{"compound": "MoP", "space_group": "P-6m2", "system": "free-standing 0.84 nm thick (10-10) film, 6 atomic layers, unlike faces with the top one P-terminated, 300 K, current along [0001]", "method": "PBEsol + non-self-consistent spin-orbit coupling on rescaled r2SCAN geometries", "remark": "not checked against measurements", "ballistic conductance per width [G₀/nm]": 8.65, "ballistic conductance per cross-sectional area [×10¹⁵ S/m²]": 0.802, "ratio to the bulk's ballistic conductance per area": 1.06, "ratio to the bulk's conductivity (at the same constant relaxation time)": 0.558}
{"compound": "cobalt aluminide (CoAl)", "space_group": "Pm3̄m", "system": "free-standing (100) slab, 0.42 nm thick,, 3 atomic layers, Al-terminated on both sides, T = 300 K, transport along [010]", "method": "DFT (PBEsol)", "remark": "not checked against measurements", "ballistic conductance per width (Fermi level shifted by -0.2 eV) [G₀/nm]": 5.24, "ballistic conductance per width (Fermi level shifted by -0.1 eV) [G₀/nm]": 5.07, "ballistic conductance per width (Fermi level shifted by +0.1 eV) [G₀/nm]": 5.97, "ballistic conductance per width (Fermi level shifted by +0.2 eV) [G₀/nm]": 6.90}
{"compound": "metallic rhodium (Rh)", "space_group": "Fm3̄m", "system": "free-standing (111) slab, 0.44 nm thick,, 2-monolayer film, J ∥ [101̄], 300 K", "method": "RPBE on rescaled r2SCAN geometries", "remark": "not checked against measurements; the relaxation wasn't fully converged", "ballistic conductance per width (Fermi level shifted by -0.2 eV) [G₀/nm]": 11.9, "ballistic conductance per width (Fermi level shifted by -0.1 eV) [G₀/nm]": 11.8, "ballistic conductance per width (Fermi level shifted by +0.1 eV) [G₀/nm]": 11.3, "ballistic conductance per width (Fermi level shifted by +0.2 eV) [G₀/nm]": 11.6}
{"compound": "CoSi2", "space_group": "Fm-3m", "system": "free-standing 1.13 nm thick (110) film, 6 atomic layers, 300 K, current along [001]", "method": "RPBE on rescaled r2SCAN geometries", "remark": "not checked against measurements", "ballistic conductance per width [G₀/nm]": 5.41, "ballistic conductance per cross-sectional area [×10¹⁵ S/m²]": 0.367, "ratio to the bulk's ballistic conductance per area": 0.466, "ratio to the bulk's conductivity (at the same constant relaxation time)": 0.211}
{"compound": "Os", "space_group": "P63/mmc", "system": "free-standing 2.38 nm thick (0001) film, 11 atomic layers, 300 K, current along [1-100]", "method": "PBEsol + non-self-consistent spin-orbit coupling on rescaled r2SCAN geometries", "remark": "not checked against measurements", "ballistic conductance per width (Fermi level shifted by -0.2 eV) [G₀/nm]": 36.5, "ballistic conductance per width (Fermi level shifted by -0.1 eV) [G₀/nm]": 37.1, "ballistic conductance per width (Fermi level shifted by +0.1 eV) [G₀/nm]": 36.8, "ballistic conductance per width (Fermi level shifted by +0.2 eV) [G₀/nm]": 37.4}
{"compound": "ruthenium aluminide (RuAl)", "space_group": "Pm3̄m", "system": "free-standing (111) slab, 0.78 nm thick,, conduction along [101̄] at 300 K, ordered array of 6.5 hydrogen adatoms per nm² on the upper face of 9 atomic layers ending in aluminum on both sides", "method": "RPBE on rescaled r2SCAN geometries", "remark": "not checked against measurements", "ballistic conductance per width [G₀/nm]": 5.80, "ballistic conductance per cross-sectional area [×10¹⁵ S/m²]": 0.572, "ratio to the bulk's ballistic conductance per area": 0.431, "ratio to the bulk's conductivity (at the same constant relaxation time)": 0.270, "ratio to the clean film's ballistic conductance (along the same crystal direction)": 1.13}
{"compound": "Mo", "space_group": "Im-3m", "system": "free-standing 0.63 nm thick (100) film, 4 atomic layers, 300 K, current along [001]", "method": "PBEsol on rescaled r2SCAN geometries", "remark": "not checked against measurements; functionals differ widely on its moments", "ballistic conductance per width (Fermi level shifted by -0.2 eV) [G₀/nm]": 11.4, "ballistic conductance per width (Fermi level shifted by -0.1 eV) [G₀/nm]": 12.6, "ballistic conductance per width (Fermi level shifted by +0.1 eV) [G₀/nm]": 9.30, "ballistic conductance per width (Fermi level shifted by +0.2 eV) [G₀/nm]": 8.41}
{"compound": "tungsten disilicide (WSi₂)", "space_group": "I4/mmm", "system": "free-standing (101) slab, 1.19 nm thick,, [11̄1̄] transport at 300 K, 12 atomic layers, two Si-terminated surfaces with an as-cut outer Si–W interlayer distance of 0.99 Å", "method": "PBEsol on rescaled r2SCAN geometries", "remark": "not checked against measurements", "ballistic conductance per width (Fermi level shifted by -0.2 eV) [G₀/nm]": 7.62, "ballistic conductance per width (Fermi level shifted by -0.1 eV) [G₀/nm]": 6.91, "ballistic conductance per width (Fermi level shifted by +0.1 eV) [G₀/nm]": 5.77, "ballistic conductance per width (Fermi level shifted by +0.2 eV) [G₀/nm]": 4.92}
{"compound": "nickel monosilicide (NiSi)", "space_group": "Pnma", "system": "free-standing (001) slab, 0.84 nm thick,, conduction along [100] at 300 K, slab of 12 atomic layers cleaved to leave Si 0.59 Å above the underlying Ni plane on each face, ordered array of 5.9 O adatoms per nm² on the upper face", "method": "RPBE on rescaled r2SCAN geometries", "remark": "not checked against measurements", "ballistic conductance per width (Fermi level shifted by -0.2 eV) [G₀/nm]": 4.01, "ballistic conductance per width (Fermi level shifted by -0.1 eV) [G₀/nm]": 4.29, "ballistic conductance per width (Fermi level shifted by +0.1 eV) [G₀/nm]": 4.90, "ballistic conductance per width (Fermi level shifted by +0.2 eV) [G₀/nm]": 5.59}
{"compound": "tantalum arsenide (TaAs)", "space_group": "I4₁md", "system": "free-standing (001) slab, 1.17 nm thick,, Ta-terminated upper face, dissimilar lower face, 8 atomic layers, 300 K, current flow along the in-plane <100> axis of lower conductance", "method": "r2SCAN meta-GGA", "remark": "not checked against measurements; a lower magnetic state may have been missed; magnetic here, unlike the bulk, perhaps spuriously", "ballistic conductance per width [G₀/nm]": 3.52, "ballistic conductance per cross-sectional area [×10¹⁵ S/m²]": 0.233, "ratio to the bulk's ballistic conductance per area": 5.71, "ratio to the bulk's conductivity (at the same constant relaxation time)": 3.74, "share of the ballistic conductance in the majority spin channel [%]": 55}
{"compound": "tantalum metal (Ta)", "space_group": "Im3̄m", "system": "free-standing (110) slab, 0.23 nm thick,, 1-atomic-layer slab, [11̄1̄] transport direction, 300 K", "method": "PBEsol + non-self-consistent spin-orbit coupling on rescaled r2SCAN geometries", "remark": "not checked against measurements", "ballistic conductance per width [G₀/nm]": 5.56, "ballistic conductance per cross-sectional area [×10¹⁵ S/m²]": 1.85, "ratio to the bulk's ballistic conductance per area": 1.02, "ratio to the bulk's conductivity (at the same constant relaxation time)": 1.09}
{"compound": "palladium silicide (Pd₂Si)", "space_group": "P6̄2m", "system": "free-standing (0001) slab, 0.19 nm thick,, 1 atomic layer, both faces Pd/Si-terminated and cut 1.75 Å above the next Pd/Si layer, 300 K, current along [1-100]", "method": "r2SCAN meta-GGA", "remark": "not checked against measurements", "ballistic conductance per width [G₀/nm]": 2.95, "ballistic conductance per cross-sectional area [×10¹⁵ S/m²]": 1.18, "ratio to the bulk's ballistic conductance per area": 3.35, "ratio to the bulk's conductivity (at the same constant relaxation time)": 3.75}
{"compound": "platinum (Pt)", "space_group": "Fm3̄m", "system": "free-standing (110) slab, 0.69 nm thick,, 5-monolayer film, J ∥ [11̄0], 300 K", "method": "r2SCAN on rescaled PBEsol geometries", "remark": "not checked against measurements", "ballistic conductance per width [G₀/nm]": 17.6, "ballistic conductance per cross-sectional area [×10¹⁵ S/m²]": 1.96, "ratio to the bulk's ballistic conductance per area": 0.962, "ratio to the bulk's conductivity (at the same constant relaxation time)": 0.869}
{"compound": "iridium (Ir)", "space_group": "Fm3̄m", "system": "free-standing (110) slab, 1.77 nm thick,, 13-monolayer film, J ∥ [11̄0], 300 K", "method": "r2SCAN meta-GGA", "remark": "not checked against measurements", "ballistic conductance per width [G₀/nm]": 34.3, "ballistic conductance per cross-sectional area [×10¹⁵ S/m²]": 1.50, "ratio to the bulk's ballistic conductance per area": 0.748, "ratio to the bulk's conductivity (at the same constant relaxation time)": 0.562}
{"compound": "molybdenum disilicide (MoSi₂)", "space_group": "I4/mmm", "system": "free-standing (001) slab, 0.78 nm thick,, conduction along [010] at 300 K, slab of 6 atomic layers cleaved to leave Si 1.29 Å above the underlying Mo plane on each face, ordered array of 9.7 N adatoms per nm² on the upper face", "method": "r2SCAN meta-GGA", "remark": "not checked against measurements", "ballistic conductance per width (Fermi level shifted by -0.2 eV) [G₀/nm]": 2.87, "ballistic conductance per width (Fermi level shifted by -0.1 eV) [G₀/nm]": 3.71, "ballistic conductance per width (Fermi level shifted by +0.1 eV) [G₀/nm]": 5.83, "ballistic conductance per width (Fermi level shifted by +0.2 eV) [G₀/nm]": 5.81}
{"compound": "niobium metal (Nb)", "space_group": "Im3̄m", "system": "free-standing (110) slab, 1.17 nm thick,, 5-monolayer film, J ∥ [001], 300 K", "method": "r2SCAN meta-GGA", "remark": "not checked against measurements", "ballistic conductance per width (Fermi level shifted by -0.2 eV) [G₀/nm]": 28.2, "ballistic conductance per width (Fermi level shifted by -0.1 eV) [G₀/nm]": 25.9, "ballistic conductance per width (Fermi level shifted by +0.1 eV) [G₀/nm]": 24.0, "ballistic conductance per width (Fermi level shifted by +0.2 eV) [G₀/nm]": 23.2}
{"compound": "elemental silver (Ag)", "space_group": "Fm3̄m", "system": "free-standing (111) slab, 1.42 nm thick,, 6-monolayer film, J ∥ [12̄1], 300 K", "method": "r2SCAN meta-GGA", "remark": "not checked against measurements", "ballistic conductance per width [G₀/nm]": 15.8, "ballistic conductance per cross-sectional area [×10¹⁵ S/m²]": 0.859, "ratio to the bulk's ballistic conductance per area": 0.990, "ratio to the bulk's conductivity (at the same constant relaxation time)": 0.965}
{"compound": "copper (Cu)", "space_group": "Fm3̄m", "system": "free-standing (111) slab, 3.1 nm thick,, 15 layers of atoms, upper face decorated with ordered fluorine adatoms (9 nm⁻²), J ∥ [12̄1], T = 300 K", "method": "r2SCAN meta-GGA", "remark": "not checked against measurements", "ballistic conductance per width [G₀/nm]": 39.6, "ballistic conductance per cross-sectional area [×10¹⁵ S/m²]": 0.991, "ratio to the bulk's ballistic conductance per area": 0.879, "ratio to the bulk's conductivity (at the same constant relaxation time)": 0.757, "ratio to the clean film's ballistic conductance (along the same crystal direction)": 0.912}
{"compound": "rhodium aluminide (RhAl)", "space_group": "Pm3̄m", "system": "free-standing (110) slab, 1.05 nm thick,, 5-monolayer film, J ∥ [001], 300 K", "method": "PBEsol + non-self-consistent spin-orbit coupling on rescaled r2SCAN geometries", "remark": "not checked against measurements", "ballistic conductance per width (Fermi level shifted by -0.2 eV) [G₀/nm]": 9.44, "ballistic conductance per width (Fermi level shifted by -0.1 eV) [G₀/nm]": 9.16, "ballistic conductance per width (Fermi level shifted by +0.1 eV) [G₀/nm]": 9.16, "ballistic conductance per width (Fermi level shifted by +0.2 eV) [G₀/nm]": 9.14}
{"compound": "nickel monoaluminide (NiAl)", "space_group": "Pm3̄m", "system": "free-standing (100) slab, 1.86 nm thick,, 13 atomic layers, Al-terminated on both sides, T = 300 K, transport along [011]", "method": "PBEsol on rescaled r2SCAN geometries", "remark": "not checked against measurements", "ballistic conductance per width (Fermi level shifted by -0.2 eV) [G₀/nm]": 24.4, "ballistic conductance per width (Fermi level shifted by -0.1 eV) [G₀/nm]": 23.6, "ballistic conductance per width (Fermi level shifted by +0.1 eV) [G₀/nm]": 24.8, "ballistic conductance per width (Fermi level shifted by +0.2 eV) [G₀/nm]": 24.8}
{"compound": "Mo₃Al", "space_group": "Pm3̄n", "system": "free-standing (100) slab, 0.68 nm thick,, thickness: 5 atomic layers, termination: Al/Mo on each face, T = 300 K, J ∥ more conductive in-plane <100> axis", "method": "r2SCAN meta-GGA", "remark": "not checked against measurements; magnetic here, unlike the bulk, perhaps spuriously; functionals differ widely on its moments", "ballistic conductance per width (Fermi level shifted by -0.2 eV) [G₀/nm]": 8.29, "ballistic conductance per width (Fermi level shifted by -0.1 eV) [G₀/nm]": 7.00, "ballistic conductance per width (Fermi level shifted by +0.1 eV) [G₀/nm]": 6.19, "ballistic conductance per width (Fermi level shifted by +0.2 eV) [G₀/nm]": 7.02}
{"compound": "scandium trialuminide (Al₃Sc)", "space_group": "Pm3̄m", "system": "free-standing (100) slab, 1.02 nm thick,, 5 atomic layers, Al-terminated on both sides, T = 300 K, transport along [010]", "method": "PBEsol on rescaled r2SCAN geometries", "remark": "not checked against measurements", "ballistic conductance per width (Fermi level shifted by -0.2 eV) [G₀/nm]": 6.83, "ballistic conductance per width (Fermi level shifted by -0.1 eV) [G₀/nm]": 5.92, "ballistic conductance per width (Fermi level shifted by +0.1 eV) [G₀/nm]": 8.28, "ballistic conductance per width (Fermi level shifted by +0.2 eV) [G₀/nm]": 8.76}
{"compound": "IrAl", "space_group": "Pm3̄m", "system": "free-standing (110) slab, 1.06 nm thick,, 5 layers of atoms, upper face decorated with ordered hydrogen adatoms (7.9 nm⁻²), J ∥ [11̄0], T = 300 K", "method": "PBEsol + non-self-consistent spin-orbit coupling on rescaled r2SCAN geometries", "remark": "not checked against measurements", "ballistic conductance per width (Fermi level shifted by -0.2 eV) [G₀/nm]": 6.76, "ballistic conductance per width (Fermi level shifted by -0.1 eV) [G₀/nm]": 6.10, "ballistic conductance per width (Fermi level shifted by +0.1 eV) [G₀/nm]": 5.40, "ballistic conductance per width (Fermi level shifted by +0.2 eV) [G₀/nm]": 4.93}
{"compound": "ruthenium monosilicide (RuSi)", "space_group": "Pm3̄m", "system": "free-standing (110) slab, 0.82 nm thick,, 4-monolayer film, J ∥ [11̄0], 300 K", "method": "PBEsol on rescaled r2SCAN geometries", "remark": "not checked against measurements", "ballistic conductance per width (Fermi level shifted by -0.2 eV) [G₀/nm]": 6.83, "ballistic conductance per width (Fermi level shifted by -0.1 eV) [G₀/nm]": 6.85, "ballistic conductance per width (Fermi level shifted by +0.1 eV) [G₀/nm]": 6.21, "ballistic conductance per width (Fermi level shifted by +0.2 eV) [G₀/nm]": 5.82}